Formula & Space group & Case & Theory & Remark & Result \\
\hline
Si0.5Ge0.5(100), with OH on each dimer's Si and H on its Ge, on alternate sides of the row & - & removal of one surface atom as GeH(g), 1.23 nm² slab cell & RPBE//r²SCAN+rVV10 & not checked against measurements; an upper bound; one random arrangement of the alloy & removal energy at the easiest site found, with any ligands taken from the surface 4.65 eV \\
the gas-phase silylation SiH(CH3)3 + SiH4 → CH3Si(CH3)2SiH3 + H2 & - & - & transition-state theory with Eckart tunneling on PW6B95-D3(BJ)//ωB97X-D3(BJ) & not checked against measurements & common logarithm of the high-pressure limiting rate coefficient in cm³ molecule⁻¹ s⁻¹ at 100 °C -53.2; common logarithm of the high-pressure limiting rate coefficient in cm³ molecule⁻¹ s⁻¹ at 200 °C -44.6; common logarithm of the high-pressure limiting rate coefficient in cm³ molecule⁻¹ s⁻¹ at 300 °C -38.9; common logarithm of the high-pressure limiting rate coefficient in cm³ molecule⁻¹ s⁻¹ at 400 °C -34.9 \\
Mo vacancy near the interface of h-BN on monolayer MoS2 & - & 3.1 Å deep in single-layer MoS2 (interface 2), S-coordinated site, CN = 6 & HSE06+D3(BJ) & one site in one model; the carrier is trapped on other atoms nearby; not converged with the cell's size; a broken-symmetry spin state; this method missed its lab check & thermodynamic charge transition level ε(+1/0) relative to the valence band maximum of monolayer MoS2 0.10 eV; transition level below conduction band of monolayer MoS2 (+1/0) 2.02 eV; transition level above valence band of h-BN (+1/0) 0.50 eV; transition level below conduction band of h-BN (+1/0) 5.02 eV; thermodynamic charge transition level ε(0/-1) relative to the valence band maximum of monolayer MoS2 0.93 eV; transition level below conduction band of monolayer MoS2 (0/-1) 1.19 eV \\
gas-phase reaction AlCl2(OEt) → AlCl2(OH) + C2H4 & - & - & r²SCAN-D4//PBE0-D3(BJ) & not checked against measurements & single-step enthalpy barrier at 298 K 241.0 kJ/mol \\
aqueous Si–Si hydrolysis of the silicon model cluster SiH2(OH)–SiH(SiH3)2 & - & 3 additional explicit water molecules, pure water, direct pathway without an adduct & r²SCAN-D4/SMD//B3LYP-D4 & this method missed its lab check & reactant-complex free energy at 25 °C, referenced to the free reactants 9.7 kJ/mol; free energy of the first transition state (Si–O bond formation, Si–Si bond breaking and hydrogen transfer) with respect to the isolated reactants at 25 °C 77.1 kJ/mol; G(intermediate) − G(separated reactants) at 25 °C (bond broken, new group on the center) 50.8 kJ/mol; Gibbs free energy of the second transition state (H transfer) relative to the separated reactants at 25 °C 46.3 kJ/mol; relative free energy of the product complex (PC) at 25 °C, with the sum of the isolated reactants set to zero -73.2 kJ/mol \\
monoclinic zirconium oxide & - & calcium dopant on a zirconium site (CaZr), M_tot = 0 μ_B at q = 0, M_tot = 1 μ_B at q = -1 & HISS & one charge is never the lowest (negative U); this method missed its lab check & acceptor level (0/-) above E_v 2.15 eV; acceptor level (0/-) below E_c 3.99 eV \\
LiTaO3 & R3c & LiNbO3-type structure, in compression along [10-10], other stresses relaxed & RPBE & not checked against measurements; the structure may change to another form before the highest stress; in r2SCAN an instability sets in before the peak; the crystal gives way abruptly & ideal compressive strength (first maximum of the true stress) 50.4 GPa; compressive engineering strain at peak stress 21 % \\
gaseous HfCl4(NH2Me) & - & - & PBE0-D3(BJ) & - & molecular dipole 5.74 D; orbital energy of the HOMO -8.79 eV; calculated energy difference between the LUMO and the HOMO 7.11 eV; E_ZPVE 190.9 kJ/mol; S° at T = 298 K 459 J/(mol K); wavenumber of the strongest IR-active mode in the harmonic approximation 368 cm-1 \\
GaN(0001) with a full mixed monolayer on the first-layer Ga atoms (75% NH2, 25% NH3) & - & band of the rock of NH3 bonded to Ga (mixed with the wag of NH2 bonded to Ga; the higher in wavenumber of 2 such; 3 modes per cell), 1.0 nm² per periodic cell & DFT-PBEsol & not checked against measurements; the slab has an unscreened polarization field; rough, from few k-points & infrared intensity per cell, sum of the two in-plane polarizations 590 km/mol \\
the reaction CH3C(CH2)(O)C(CH)CH2* + O* → CH3C(CH)(O)C(CH)CH2* + OH* on Ru(10-11) & - & - & harmonic transition-state theory on r²SCAN+rVV10//rev-vdW-DF2 & the same calculation in rev-vdW-DF2 missed its lab check on barriers & common logarithm of the rate constant of the forward reaction in s⁻¹ per site, at 200 °C and unit coverages -4.1; common logarithm of the rate constant of the forward reaction in s⁻¹ per site, at 300 °C and unit coverages -1.1; common logarithm of the rate constant of the forward reaction in s⁻¹ per site, at 400 °C and unit coverages 1.1; log10 of the reverse reaction rate per site in s⁻¹ at unit coverages and 300 °C 3.3 \\
a Ge dangling bond (backed by three Ge) near the interface of nitrided GeO2 on Ge(001) & - & 0.9 Å into the Ge from interface 1 & hybrid DFT (HSE06) & one site in one model; one charge is only metastable; this method failed its lab check on Si and SiC & ε(+1/0) − E_VBM, Ge -0.44 eV; trap level depth E_c − E_t for the +1/0 transition, relative to E_c of germanium 1.10 eV; Fermi level above the amorphous GeO2 VBM at which charge states +1 and 0 have equal formation energy 3.07 eV; CTL (+1/0) depth below the a-GeO2 CBM 2.12 eV \\
CH3NCH2 on the γ-TiAl(110) surface terminated by Al & - & - & rev-vdW-DF2 & - & adsorption-induced change in zero-point energy 0.02 eV; Bader charge on the adsorbate (net) -1.54 e; adsorption-induced work function change at a coverage of one adsorbate per 1.37 nm² -0.44 eV; harmonic ν_max of the adsorbate 2959 cm-1 \\
surface reaction AlH3Cl_ads → AlH3_ads + Cl_ads on single-crystal Ir(111) & - & - & r²SCAN+rVV10//rev-vdW-DF2 & this method puts whole depositions too far uphill; a bond is so stretched that an adsorbate may be little more than its pieces & reaction energy for separately adsorbed reactants and products 1.10 eV \\
solid Mo(C8H10)(CO)3 (C8H10 has SMILES Cc1cccc(C)c1) & - & molecular crystal, space group P21/m, 2 formula units per primitive cell, hypothetical packing copied from the Cr analogue & r²SCAN-D4//rev-vdW-DF2 & the same calculation in rev-vdW-DF2 missed its lab check on differences between like compounds; melting and decomposition are ignored; this method overstates metal-organics' vapor pressures, on average over tenfold & common logarithm of the equilibrium vapor pressure in Pa at 25 °C -1.5; common logarithm of the equilibrium vapor pressure in Pa at 75 °C 1.0; common logarithm of the equilibrium vapor pressure in Pa at 125 °C 2.8; common logarithm of the equilibrium vapor pressure in Pa at 175 °C 4.3; sublimation temperature at 1 Torr vapor pressure 377 K \\
the aqueous oxidation of the Si-Si bond of SiH2(OH)-SiF3 (a cluster model of silicon) by H2O2 & - & 3 further explicit waters, etchant at 1 mol/L, multistep oxidation & B3LYP-D4/C-PCM & this method missed its lab check & increase in Gibbs energy at 25 °C across the pair of points setting the barrier in ωB97M-V 30.8 kJ/mol \\
gas-phase reaction SiBr(NMe2)3 → Si(NMe2)3 + Br & - & - & a collision-limit estimate on CCSD(T)//PBE0-D3(BJ) & not checked against measurements & log10 of the upper limit to the high-pressure-limit rate constant (s⁻¹) at 200 °C -30.0; log10 of the upper limit to the high-pressure-limit rate constant (s⁻¹) at 300 °C -21.8; log10 of the upper limit to the high-pressure-limit rate constant (s⁻¹) at 400 °C -16.1 \\
pristine Mo(110) & - & surface Mo atom (bonded to 10 Mo, and to Cl of the adsorbate; level with the adsorbate-free surface's top heavy atom; one of 6 alike) beside intact adsorbed TiCl4, coverage = 0.89/nm2 & r²SCAN on r²SCAN+rVV10 geometries & partly dissociated, with a bond stretched by over 18%; at best metastable, as a reacted form is lower & Mo Bader charge (ground state) 0.08 e; final-state partial charge on Mo from Bader analysis, including the charge of the core hole -0.34 e; range (max − min) of Mo 3d5/2 shifts over like atoms in the initial-state approximation 0.18 eV \\
splitting of chemisorbed AlH2F into adsorbed AlH2 and a fluorine adatom on Al-terminated RuAl(100) & - & - & RPBE//rev-vdW-DF2 & - & intrinsic activation energy of the surface step, from the adsorbed reactant 0.72 eV; transition-state energy referenced to the vapour-phase reactant -1.18 eV \\
amorphous InGaZnO_x (In/Ga/Zn molar ratio 5/1/3) & - & Zn atom (bonded to 4 O at 1.93 to 2.00 Å), no defects, quench #1 & HSE06 on r²SCAN geometries & such values missed their lab check; a learned potential made the glass & ⁶⁷Zn quadrupole coupling constant (C_Q) -17.2 MHz \\
O vacancy in the vicinity of the a-In3GaZn2O8/a-HfO2 interface & - & interface 2, depth 0.7 Å into a-In3GaZn2O8, CN(Hf) = 1, CN(In) = 3 & hybrid DFT (HSE06) & one site in one model & net spin magnetic moment in charge state +1 1 Bohr magnetons; nearest In–In spacing across the vacancy for q = +1 3.43 angstrom; Hirshfeld spin moment of the In atom carrying the most spin, charge state +1 0.42 Bohr magnetons \\
layer of B adatoms on the (111) surface of Ni & - & slab cell with a surface area of 0.85 nm² & rev-vdW-DF2 & the surface itself rearranges; at best metastable in rev-vdW-DF2; may be far too high, as forms that rebuild the surface were set aside; the thin slab's top layer has slid & φ (coverage 11.8 nm⁻²) 5.14 eV; mean Bader charge per adsorbate at 11.8 per nm² -0.06 e; φ (coverage 14.2 nm⁻²) 5.29 eV; mean Bader charge per adsorbate at 14.2 per nm² -0.09 e \\
isolated slab with 7 metal-atom layers built from bulk P21/c HfO2 in the (010) orientation & - & clean surface & HSE06 on r²SCAN+rVV10 geometries & not checked against measurements; the k-mesh can miss a band edge & electron affinity from the bulk CBM, averaged over both surfaces 3.36 eV \\
H-covered Si(001)-2×1 & - & band of the Si-H stretch of SiH bonded to three Si (2 modes per cell) at the reacting site after the step H* + H* → H2(g) (with one atom from each of two neighbouring top atoms that aren't dimerised (SiH-H and SiH-H); each site atom also has an outer H), 2.4 nm² cell & r²SCAN+rVV10 & not checked against measurements; this method's intensities are noisy on Si and Ge, and weak ones by twofold or more; the product may have lower forms & IR intensity per cell from the dynamic dipole normal to the surface 36 km/mol \\
decomposition of the HBr adsorbate to Br and H adatoms on aluminum-terminated Al3Ta(110) & - & - & rev-vdW-DF2 & not checked against measurements & reaction energy for separately adsorbed reactants and products -1.36 eV \\
amorphous InGaZnO4 & - & Ga atom (bonded to 5 O; 3.88 Å from the defect) at interstitial H (charge -1; as H on metal; nearest metals In at 2.1 Å, In at 2.1 Å, Zn at 2.7 Å, Ga at 2.7 Å and In at 2.7 Å) & LAK on r²SCAN geometries & such values missed their lab check; a learned potential made the glass; usually not the lowest form at this charge; the sign means little, as η is near 1 & C_Q (e²qQ/h) of ⁷¹Ga -20.2 MHz \\
polar orthorhombic (Pca21) Hf0.5Zr0.5O2 with Sc on 6.25% of the cation sites and W on 3.12% of the cation sites & - & stress-free, one quasi-random Zr15Hf14Sc2WO64 cell, single domain, axis 1 the long one and 3 along the polarization as counted from fluorite & hybrid DFT (HSE06) & not checked against measurements & piezoelectric charge constant d33 -1.8 pm/V; piezoelectric charge constant d31 -6.1 pm/V; piezoelectric charge constant d32 -1.9 pm/V; piezoelectric charge constant d15 -4.9 pm/V; piezoelectric charge constant d24 6.0 pm/V; d33,f (clamped film, along c) -3.77 pm/V \\
Ru2Si & Pnma & free-standing 0.45 nm diameter [001] nanowire, 9 atoms per repeat, as Ru6Si3 & PBEsol on rescaled r²SCAN geometries & partly reconstructed from the ideal cut & Fermi-level DOS per atom 0.955 states/(eV atom) \\
V_O–2H complex near the interface of a-Al2O3 on a-InGaZn4O7 & - & d_int = 0.7 Å (in a-Al2O3, from interface #1) & hybrid DFT (HSE06) & one site in one model; the passivant doesn't stay bonded at the defect & net spin magnetic moment in charge state +3 1 Bohr magnetons; Hirshfeld spin moment of the Zn atom carrying the most spin, charge state +3 0.41 Bohr magnetons \\
gas-phase dissociation BMe2(OiPr) → BMe(OiPr) + CH3 & - & - & r²SCAN-D4//ωB97X-D3(BJ) & not checked against measurements & BDE(0 K) 4.00 eV \\
interstitial oxygen in amorphous gallium zinc oxide (Ga:Zn = 1:5) & - & where at net charge 0 the defect is a peroxide dumbbell, its two O ends bound to Zn at 2.03/2.04/2.06 Å and 1.93/2.10 Å respectively & hybrid DFT (HSE06) & a learned potential made the glass; not checked against measurements, and a related check on crystals missed; the RPA puts such levels lower in energy; one site in one model & transition level (0/2-) below E_c 0.93 eV \\
IrO2 & P42/mnm & r2SCAN structure & LAK + Boltzmann transport with a constant mean free path & the same calculation in r2SCAN missed its lab check & apparent carrier density 1/(e·abs(⟨R_H⟩)) at 295 K 7.98 ×10²² cm⁻³; Hall mobility at 295 K normalized to a 1 nm mean free path 0.653 cm² V⁻¹ s⁻¹ \\
gas-phase dissociation Zr(iPr)(OMe)3 → Zr(iPr)(OMe)2 + OCH3 & - & - & r²SCAN-D4//ωB97X-D3(BJ) & not checked against measurements & BDE(0 K) 4.79 eV \\